DFT results

## intermetallic Mn3Fe3Ni4(110) (#123), film 3.5 angstroms in thickness
HISS results
remark: doubtful
work function: 4.08 eV

## ZrRuAl (P-62m), (10-10) surface, 14.7 Å film
HSE12s results
remark: doubtful: it includes the strain energy of another functional's geometry
surface energy: 1.90 J/m2

## radium zirconium oxide (Ra2ZrO4) (#139)
r2SCAN+rVV10 results
volume: 17.7 Å³/atom

## Bi2ClO4Yb (#123), neutral missing O atom (v_O), 32 atoms per supercell, pure elements as reference
SevenNet-0 (machine-learned potential) results
defect formation energy: -0.80 eV